DFT results

At the HISS level, a magnesium atom occupying an aluminum lattice site in theta-Al$_2$O$_3$ [C2/m, monoclinic] (on Al bonded to 6 O at 1.93 Å on average, magnetization 1 μB per cell at charge 0 and 0 μB per cell at charge -1) (remark: such values missed their lab check) shows a vertical emission energy for recombination of a conduction band electron with the defect in charge state 0 of 5.05 eV and an optical ionization energy (vertical) for hole detrapping from charge 0 of 2.79 eV. At the B3LYP-D4/C-PCM with no outer waters level, the monoanion [Sc(C$_6$H$_5$O$_7$)(OH)(H$_2$O)$_3$]⁻ in water solution (distorted capped trigonal prismatic, singlet, ligand bound by 1 alcohol OH and 2 carboxyl O, protonated at coordinated alcohol O; ligand, in any protonation state: citrate) shows an O–H distance for the bond involving the most positive hydrogen atom of 0.970 Å, a ZPE of 536.1 kJ mol⁻¹ and a number of atoms coordinated to Sc of 7. According to hybrid DFT (HSE06), a Si vacancy defect near the (001) Si/Si$_4$O$_5$N$_2$ interface (2.1 Å from interface 1 into the Si, bonded to 4 Si atoms) (remark: one site in one model; a broken-symmetry spin state) has a net magnetic moment (spin only) in charge state 0 of 0.00 μB, a smallest Si-Si interatomic distance across the vacant site (charge state 0) of 2.74 Å and a Hirshfeld spin population of the most spin-polarized atom, Si, charge state 0 of 0.53 μB. According to HSE06 on r2SCAN geometries, an O atom (bonded to 3 In and 1 Ga; 3.75 Å from the defect) at an O vacancy with one H 3.6 Å away (charge -1; as H on metal; the missing O was bonded to 2 In, 1 Ga and 1 Zn; the metals nearest to the vacant site are Zn at 1.8 Å, In at 1.8 Å, Zn at 2.5 Å, In at 2.7 Å and In at 3.5 Å) in In-Ga-Zn oxide (amorphous, 4:1:1 metal atomic ratio) (remark: such values missed their lab check; a learned potential made the glass; it may ionize in a larger cell; metals trap two of the electrons, and in HSE06 such forms are almost never as stable as charge +1) has a C_Q (e²qQ/h) of ¹⁷O of -3.56 MHz. According to HISS, interstitial fluorine in low-density amorphous InGaZnO$_4$ (4.75 g/cm³) (site where it relaxes to a fluoride ion in charge state -1, F coordinated to two Zn atoms at 1.96 and 2.29 Å, E$_F$ at the CBM, relative to ½F$_2$) (remark: a learned potential made the glass; not checked against measurements; one site in one model) has a ΔE$_f$ (charge -1) of -4.25 eV. At the DFT-PBEsol level, a gallium interstitial in zircon-type ZrSiO$_4$ (in the lowest-energy configuration along its migration path) (remark: not checked against measurements) shows a relaxation volume for q = +3, E$_F$ at the VBM of 11.0 Å3 and a relaxation volume ΔV$_{rel}$ of the +3 charge state, Fermi energy at the conduction band edge of 23.4 Å3. At the transition-state theory on PBEsol with r2SCAN+rVV10's prefactor level, an Au self-adatom at a close-packed step on Au(100) (remark: the same calculation in r2SCAN+rVV10 missed its lab check on barriers) shows a hop frequency per pathway on the terrace at 25 °C of 2.5 s⁻¹, a hop frequency per pathway on the terrace at 100 °C of 620 s⁻¹, a hop frequency per pathway on the terrace at 250 °C of 340000 s⁻¹ and a hop frequency per pathway on the terrace at 400 °C of 1.1e+07 s⁻¹. At the DFT (r2SCAN) level, a dangling bond on nitrogen bridging two silicon atoms, with hydrogen introduced, near the interface of a Si$_3$N$_4$ film on (001)-oriented Si (within non-crystalline Si$_3$N$_4$, 3.1 Å from interface no. 1) (remark: one site in one model; a lower structure may be missing; not checked against measurements) shows an E$_B$ for H relative to H_i 4.3 Å into a-Si$_3$N$_4$ (E$_F$ at Si VBM, E$_B$ > 0 bound) of 1.48 eV, an E$_b$,H (positive if bound) w.r.t. interstitial H 4.3 Å into amorphous Si$_3$N$_4$ at mid-gap E$_F$ of Si of 1.48 eV and a H passivation (binding) energy vs. interstitial H at 4.3 Å depth in amorphous Si$_3$N$_4$, E$_C$ − E$_F$ = 0 in Si, positive if bound of 1.48 eV. According to r2SCAN+rVV10//rev-vdW-DF2, Al(CH3CH(CH2)CH3)(CH2CHCH2) adsorbed on Al-terminated NiAl(100) (remark: the same calculation in rev-vdW-DF2 missed its lab check) has a formation energy w.r.t. Al(s) + CH$_4$(g) + H$_2$(g) of 3.90 eV. According to r2SCAN+rVV10//rev-vdW-DF2, the reaction Al(N(CH3)2)I2* → Al(N(CH3)2)I* + I* on Al/Cu-terminated η2-CuAl(001) (axes b < c < a) (remark: this method puts whole depositions too far uphill) has an energy change of the surface reaction, each species adsorbed on its own of -0.06 eV. According to r2SCAN+rVV10, the reaction Si-O + HCl → Si-Cl + H-O of one molecule with one Si-O bond in Si$_4$O$_5$N$_2$ (amorphous) (one 1.63 Å bond screened for a low transition-state energy, first shell of attacked Si: 3 O and 1 N, of leaving O: 2 Si at 131° from the bond, molecule at the site but not yet reacted) (remark: a learned potential made the glass) has a Bader charge on the attacked Si atom of 3.22 e, an AIM charge on the departing oxygen atom of -1.64 e, a partial charge (Bader) on the molecule's Cl of -0.38 e and a Bader charge q(H) of the transferred atom of 0.37 e. According to DFT (r2SCAN), a hafnium–vacancy defect pair (Hf$_\text{Ge}$–V$_\text{O}$) in quartz-type GeO$_2$ (charge state +2) (remark: such values missed their lab check) has an initial-state ΔBE(O 1s) vs. defect-free crystal (single atom at r = 3.2 Å from defect center) of 1.17 eV, an initial-state ΔBE(O 1s) vs. defect-free crystal (single atom at r = 3.6 Å from defect center) of 0.72 eV, an initial-state ΔBE(O 1s) vs. defect-free crystal (single atom at r = 3.7 Å from defect center) of 0.85 eV, an initial-state ΔBE(Ge 2p) vs. defect-free crystal (single atom at r = 3.9 Å from defect center) of 1.04 eV, an initial-state ΔBE(O 1s) vs. defect-free crystal (single atom at r = 4.5 Å from defect center) of 1.55 eV and an initial-state ΔBE(Ge 2p) vs. defect-free crystal (single atom at r = 4.7 Å from defect center) of 0.97 eV. According to DFT (r2SCAN), chlorine diffusing interstitially in hexagonal MoP [P$\bar{6}$m2, hexagonal] (pathway passes through substitutional Cl on the P site, with the P atom kicked out) (remark: not checked against measurements; the small cell strains the saddle, raising its energy; reaching this path from the most stable site may cost more) has a migration energy for three-dimensional diffusion excluding zero-point energy of 2.75 eV and a zero-point-corrected energy barrier to three-dimensional migration of 2.73 eV. According to DFT (r2SCAN), an excess Nb atom in non-crystalline Ru$_{72}$B$_{28}$ (relaxation started from the biggest holes in the network, averaged over sites) (remark: a learned potential made the glass) has a Bader charge of Nb at the saddle point of the lowest-barrier hop of 1.37 e, a Nb Bader volume in the transition state for the lowest-barrier migration hop of 11.8 Å3, a local moment on the Nb atom at the top of the lowest migration barrier of 0 μB and a distance from Nb to its nearest atom at the easiest hop's saddle of 2.35 Å. According to harmonic transition-state theory on RPBE//rev-vdW-DF2, CH$_2$CCHC* → CH$_2$C* + CHC* on Ir(111) precovered with 3.9 N atoms/nm² (1.03 nm² of surface per periodic cell) has a log10 of the rate constant of the forward reaction in s⁻¹ at 200 °C of -1.1, a log10 of the rate constant of the forward reaction in s⁻¹ at 300 °C of 1.6, a log10 of the rate constant of the forward reaction in s⁻¹ at 400 °C of 3.4 and a log10 of the reverse rate coefficient in s⁻¹ per surface site at 300 °C, for unit coverages of the reacting species of 3.7. At the PBEsol on HSE06 geometries level, a magnesium–vacancy defect pair (Mg$_\text{Al}$–V$_\text{Al}$) in wurtzite AlN [P6$_3$mc, hexagonal] (charge -1, spin 3/2, about Cs symmetry, nucleus: Al with 4 N at 1.86 to 1.89 Å, 5.01 Å from the atom with the most spin, mean of 2 alike) shows a ²⁷Al nuclear quadrupole coupling constant (NQCC) of -3.15 MHz and a net spin within the atom's Voronoi cell of 0.002 electrons. According to r2SCAN+rVV10, a C atom (in CH3; bonded to 3 H, and to 3 Co of the surface) of the adsorbed product of the step OMe* → O* + CH3* (earlier: OMe is adsorbed alone) on bare Co(0001) surface (surface coverage 1.19 nm⁻²) (remark: the product may have lower forms) has a minimum C–H bond length of 1.10 Å, a distance from C to its farthest bonded H neighbor of 1.11 Å, a d$_{min}$(C_ads–Co_surf) of 2.14 Å, a longest C–Co bond length to the surface of 2.25 Å and a height along the surface normal, measured from the adsorbate-free slab's topmost heavy atom of 1.7 Å. According to PBEsol on rescaled r2SCAN geometries, a freestanding (001) thin film (t = 2.98 nm) of orthorhombic TiSi$_2$ [Fddd, orthorhombic] (lattice parameters ordered a < b < c, thickness 14 atomic layers, top face covered with an ordered layer of adsorbed nitrogen at 5.1 atoms/nm², [1$\bar{1}$0] transport at 300 K) (remark: not checked against measurements; functionals differ widely on its moments) has a width-normalized ballistic conductance of 18.3 G₀/nm, a G$_{ballistic}$/A of 0.477 ×10¹⁵ S/m², an area-normalized ballistic conductance relative to bulk of 0.763, a σ/σ$_{bulk}$ in the constant relaxation time approximation with τ = τ$_{bulk}$ of 0.543 and a ballistic conductance normalized to the clean-film value in the same crystallographic direction of 1.01. According to DFT (r2SCAN), Fe migration by the vacancy mechanism in RhSi [Pnma] (on Rh's site, paired with a vacancy of Rh, axes b < a < c) (remark: not checked against measurements; an upper bound; activation energies built on it missed their lab check) has an activation energy for migration in the [010] direction of 2.89 eV, an upper bound on E$_m$ for in-plane migration in (001) of 3.10 eV, an upper limit on the migration energy for diffusion in all three dimensions of 3.44 eV and a peak energy of the highest impurity–vacancy exchange step, measured from the most strongly bound impurity–vacancy pair of 2.50 eV. According to r2SCAN+rVV10, a short-circuited capacitor of tetragonal P4mm KNbO$_3$(001) with Rh-terminated RhAl(001) electrodes (16 cation planes, lower termination NbO$_2$, upper termination KO, CsCl-structured RhAl electrodes epitaxially strained to the film, no intermixing, single domain) (remark: not checked against measurements) has a lower principal value of the electrode's lattice-mismatch strain when fitted to the film (positive if stretched) of -5.6 % and a highest eigenvalue of the in-plane strain tensor of the electrode matched to the film (tension positive) of -5.6 %. According to transition-state theory on r2SCAN+rVV10 with PBEsol's prefactor, a single Ag adatom at a B step (with a triangular microfacet) of Rh(111) (remark: this method missed its lab check on barriers; the slab's magnetism may be an artefact) has a hop frequency per pathway on the terrace at 25 °C of 4.3e+10 s⁻¹. At the DFT (r2SCAN) level, Sb-doped InGaZnO$_4$ (R3m, 25% of Zn sites substituted, 3.1×10²¹ cm⁻³) (crystal with Ga and Zn on separate layers, periodic array of neutral dopants, at the pristine r2SCAN lattice, dopant site point group 1, spin-orbit coupling not included) (remark: not checked against measurements; the host is distorted throughout the cell; another form is close in energy, and other methods may prefer it; the valence band edge is ill-defined) shows a calculated mean energy of the in-gap impurity band above the valence band maximum of 0.84 eV, a calculated E$_{bottom}$(in-gap impurity band) − E$_V$ of 0.26 eV, a calculated energy above the VBM of the top of the impurity band in the bandgap of 1.04 eV, a proportion of in-gap impurity band states occupied by electrons of 100 %, a Sb-projected weight of the in-gap impurity band of 27 % and a combined contribution of the sites adjacent to the Sb dopant to the in-gap defect band of 54 %. At the hybrid DFT (HSE06) level, a fluorine–fluorine defect pair (F$_\text{O}$–F$_\text{i}$) in monoclinic ZrO$_2$ [P2$_1$/c, monoclinic] (charge -1, spin 1/2, on the O site with 3 Zr at a mean 2.09 Å, about C1 symmetry, nucleus: Zr with 7 O at 2.05 to 2.21 Å, 4.08 Å from the atom with the most spin) (remark: hardly checked against measurements for such a metal; the orbital term is left out, and may be large; the isotropic part lacks core polarization) shows a b(⁹¹Zr) (axial hf coupling, A∥ = a + 2b) of 0.55 MHz. At the r2SCAN+rVV10 level, 2H-WS2 (P63/mmc) with F on 1% of the S sites (3.7×10²⁰ cm⁻³) (bulk layered crystal, periodic array of neutral dopants, at the undoped r2SCAN+rVV10 lattice, site symmetry m) (remark: not checked against measurements; another form is close in energy, and other methods may prefer it) shows an average linear lattice strain if the cell were allowed to relax of -0.041 %, a c-axis lattice strain upon cell relaxation of -0.025 %, an in-plane lattice strain (⊥ c) on relaxing the cell of -0.050 %, a dopant-induced linear strain normalized to dopant density of -1.13 Å3 and a calculated energy gap change attributable purely to doping-induced lattice strain of -0.001 eV.